| formula | symmetry | system | theory | result |
|---|---|---|---|---|
| Mo8Ru | I4/mmm | neutral Ru-on-Mo antisite (next to 8 Mo), 27-atom cell | v2-sregTM | density of states within about 0.4 eV of the Fermi level 0.918 states/eV per atom |
| SrPd$_2$Ga$_3$ | P6/mmm | - | DFT (r2SCAN) | density of states within about 0.4 eV of the Fermi level 0.479 states/eV per atom |
| Sr$_2$MgPd$_3$Ge$_4$ | P-4m2 | - | DFT-PBEsol | density of states within about 0.4 eV of the Fermi level 0.481 states/eV per atom |
| Ni$_6$ZnGa$_8$ | R-3 | neutral missing gallium atom (6-fold site), 30-atom supercell | DFT (LDA) | density of states within about 0.4 eV of the Fermi level 0.428 states/eV per atom |
| Sc$_4$IrCo$_2$ | R-3m | neutral cobalt antisite on the iridium site, 28-atom supercell | r²SCAN+rVV10 | density of states within about 0.4 eV of the Fermi level 0.636 states/eV per atom |
| CoPd | P-6m2 | Ni substituting for Pd (site 1 of 2), 25% Ni | WC | density of states within about 0.4 eV of the Fermi level 1.095 states/eV per atom; spin polarisation near the Fermi level -60.25 %; net spin moment of the cell 8.596 μB; largest spin moment on one atom 1.897 μB |
| CaMgPd | Pnma | - | r²SCAN+SOC | density of states within about 0.4 eV of the Fermi level 0.392 states/eV per atom |
| YNi$_3$AlB | P6/mmm | neutral aluminum antisite on the yttrium site (next to 6 B, 12 Ni and 2 Y), 36-atom supercell | r²SCAN+rVV10 | density of states within about 0.4 eV of the Fermi level 0.525 states/eV per atom |
| Nb$_8$Pd | I4/mmm | - | BEEF-vdW | density of states within about 0.4 eV of the Fermi level 0.986 states/eV per atom |
| Ni$_2$Cu$_3$Ag$_3$Al$_2$ | Pm | - | DFT (LDA) | density of states within about 0.4 eV of the Fermi level 0.658 states/eV per atom; largest spin moment on one atom 0.007 μB |
| MnP-type PtSi | - | substitutional lithium impurity at the platinum site, sublattice concentration 1/16 | r²SCAN+SOC | density of states within about 0.4 eV of the Fermi level 0.242 states/eV per atom |
| Y$_2$Au$_4$ZnGa$_3$ | P-4m2 | - | r²SCAN+rVV10+SOC | density of states within about 0.4 eV of the Fermi level 0.441 states/eV per atom |